First-principles data

* ScNi2Zn (P4/mmm), on the lattice of TiNi2Zn: HSE06 hybrid DFT elastic constant C13 164.6 GPa, elastic constant C33 215.2 GPa, elastic constant C44 76.22 GPa, Poisson's ratio (Hill average) 0.367
* LiZn₂AlSe₄ (I4̄), on the lattice of LiCd2AlSe4: DFT (PBEsol) elastic constant C13 20.19 GPa, elastic constant C33 51.43 GPa, elastic constant C44 27.25 GPa, Poisson's ratio (Hill average) 0.211, longitudinal speed of sound in a polycrystal 3.877 km/s, transverse speed of sound in a polycrystal 2.347 km/s
* MgNa₂SnSe₄ (I4̄): r2SCAN meta-GGA elastic constant C13 24.02 GPa, elastic constant C33 20.02 GPa, elastic constant C44 14.15 GPa, Poisson's ratio (Hill average) 0.360, longitudinal speed of sound in a polycrystal 3.061 km/s, transverse speed of sound in a polycrystal 1.432 km/s
* VNi₂Ga (P4/mmm): r2SCAN meta-GGA elastic constant C13 179.4 GPa, elastic constant C33 239.7 GPa, elastic constant C44 127.2 GPa, Poisson's ratio (Hill average) 0.335, longitudinal speed of sound in a polycrystal 5.939 km/s, transverse speed of sound in a polycrystal 2.956 km/s
* PdPb (Cmcm): DFT (PBEsol) elastic constant C13 79.65 GPa, elastic constant C33 163.6 GPa, elastic constant C44 44.20 GPa, Poisson's ratio (Hill average) 0.381, longitudinal speed of sound in a polycrystal 3.316 km/s, transverse speed of sound in a polycrystal 1.456 km/s
* PbGeSO₆ (P312): DFT (PBEsol) elastic constant C13 67.90 GPa, elastic constant C33 169.6 GPa, elastic constant C44 47.31 GPa, Poisson's ratio (Hill average) 0.300, longitudinal speed of sound in a polycrystal 5.827 km/s, transverse speed of sound in a polycrystal 3.113 km/s
* Be₂CuInTe₄ (I4̄2m): DFT (PBEsol) elastic constant C13 43.02 GPa, elastic constant C33 81.62 GPa, elastic constant C44 36.66 GPa, Poisson's ratio (Hill average) 0.285, longitudinal speed of sound in a polycrystal 4.030 km/s, transverse speed of sound in a polycrystal 2.211 km/s
* Ir₄Sb₄TeS₃ (R3): DFT (PBEsol) elastic constant C13 97.18 GPa, elastic constant C33 236.7 GPa, elastic constant C44 100.4 GPa, median energy of the optical transitions 3.385 eV, Poisson's ratio (Hill average) 0.257, longitudinal speed of sound in a polycrystal 5.043 km/s
* Pb2BO3Br (P321): DFT (PBEsol) elastic constant C13 15.23 GPa, elastic constant C33 37.22 GPa, elastic constant C44 13.22 GPa, Poisson's ratio (Hill average) 0.300, longitudinal speed of sound in a polycrystal 2.865 km/s, transverse speed of sound in a polycrystal 1.531 km/s
* WC-type MoC: DFT-LDA elastic constant C13 195.7 GPa, elastic constant C33 934.4 GPa, elastic constant C44 289.1 GPa, Poisson's ratio (Hill average) 0.223, longitudinal speed of sound in a polycrystal 9.170 km/s, transverse speed of sound in a polycrystal 5.473 km/s; vs lab value: MoC (hexagonal): Poisson's ratio = 0.204
* 3R-CaGe₂: DFT (PBEsol) elastic constant C13 25.87 GPa, elastic constant C33 116.5 GPa, elastic constant C44 41.41 GPa, Poisson's ratio (Hill average) 0.202, longitudinal speed of sound in a polycrystal 5.008 km/s, transverse speed of sound in a polycrystal 3.060 km/s
* MgSnN₂ (R3̄m): DFT (PBEsol) elastic constant C13 55.85 GPa, elastic constant C33 340.4 GPa, elastic constant C44 100.9 GPa, Poisson's ratio (Hill average) 0.206, longitudinal speed of sound in a polycrystal 7.248 km/s, transverse speed of sound in a polycrystal 4.412 km/s
* V₈Ru₃Pd (P4/mmm): DFT (PBEsol) elastic constant C13 175.4 GPa, elastic constant C33 337.1 GPa, elastic constant C44 85.27 GPa, largest spin moment on one atom 0.235 μB, Poisson's ratio (Hill average) 0.343, longitudinal speed of sound in a polycrystal 6.377 km/s
* LaTlS₂ (R3̄m): r2SCAN meta-GGA elastic constant C13 29.38 GPa, elastic constant C33 61.88 GPa, elastic constant C44 22.94 GPa, Poisson's ratio (Hill average) 0.280, longitudinal speed of sound in a polycrystal 3.586 km/s, transverse speed of sound in a polycrystal 1.982 km/s
* Ti5Fe4Rh (P4/mmm): r2SCAN meta-GGA (remark: doubtful) elastic constant C13 2.13 GPa, elastic constant C33 178.2 GPa, elastic constant C44 56.41 GPa, largest spin moment on one atom 1.698 μB, Poisson's ratio (Hill average) 0.088, longitudinal speed of sound in a polycrystal 4.742 km/s
* CrRuCo₄Al₂ (R3̄m): DFT (PBEsol) elastic constant C13 117.5 GPa, elastic constant C33 419.1 GPa, elastic constant C44 80.35 GPa, largest spin moment on one atom 1.630 μB, Poisson's ratio (Hill average) 0.313, longitudinal speed of sound in a polycrystal 6.531 km/s
* NpSbSe (P4/nmm): DFT (PBEsol) elastic constant C13 29.00 GPa, elastic constant C33 141.4 GPa, elastic constant C44 46.00 GPa, largest spin moment on one atom 3.525 μB, Poisson's ratio (Hill average) 0.245, longitudinal speed of sound in a polycrystal 3.745 km/s
* Ta₂CrOs (P4/mmm): r2SCAN meta-GGA elastic constant C13 165.0 GPa, elastic constant C33 498.1 GPa, elastic constant C44 95.76 GPa, Poisson's ratio (Hill average) 0.305, longitudinal speed of sound in a polycrystal 5.159 km/s, transverse speed of sound in a polycrystal 2.732 km/s
* BiInF₆ (R3̄): GAM (remark: doubtful: it relaxed to a cell whose proportions differ from the given one's by over 8%) elastic constant C13 10.86 GPa, elastic constant C33 39.37 GPa, elastic constant C44 23.12 GPa, Poisson's ratio (Hill average) 0.031, longitudinal speed of sound in a polycrystal 2.444 km/s, transverse speed of sound in a polycrystal 1.700 km/s
* RaMgBiH (P3m1): r2SCAN meta-GGA elastic constant C13 16.49 GPa, elastic constant C33 42.46 GPa, elastic constant C44 25.03 GPa, Poisson's ratio (Hill average) 0.218, longitudinal speed of sound in a polycrystal 3.059 km/s, transverse speed of sound in a polycrystal 1.836 km/s
* Mg₅ZnS₂Te₄ (P3m1): DFT (PBEsol) elastic constant C13 28.48 GPa, elastic constant C33 75.47 GPa, elastic constant C44 10.58 GPa, Poisson's ratio (Hill average) 0.351, longitudinal speed of sound in a polycrystal 4.109 km/s, transverse speed of sound in a polycrystal 1.971 km/s
* ZrTiNi₂Si₂ (P4̄m2), on the lattice of ZrTiPt2Si2: DFT (PBEsol) elastic constant C13 36.45 GPa, elastic constant C33 148.7 GPa, elastic constant C44 63.12 GPa, Poisson's ratio (Hill average) 0.177, longitudinal speed of sound in a polycrystal 5.632 km/s, transverse speed of sound in a polycrystal 3.527 km/s
* NpCo₂Si₂ (I4/mmm): DFT (PBEsol) (remark: not the ground state) elastic constant C13 120.8 GPa, elastic constant C33 266.6 GPa, elastic constant C44 118.9 GPa, largest spin moment on one atom 3.144 μB, Poisson's ratio (Hill average) 0.264, longitudinal speed of sound in a polycrystal 5.488 km/s
* NbMn₄Mo₅ (P4/mmm): r2SCAN meta-GGA (remark: doubtful) elastic constant C13 112.9 GPa, elastic constant C33 214.0 GPa, elastic constant C44 50.20 GPa, largest spin moment on one atom 2.863 μB, Poisson's ratio (Hill average) 0.348, longitudinal speed of sound in a polycrystal 5.009 km/s